{"compound": "L12 TbTl3", "method": "DFT (r2SCAN)", "remark": "not the ground state", "electronic density of states near the Fermi level (within about 0.2 eV) [states/eV per atom]": 4.030, "mean Fermi speed [10⁵ m/s]": 0.830, "spin polarization near the Fermi level [%]": -90.13, "largest local magnetic moment (spin contribution) [Bohr magnetons]": 5.846}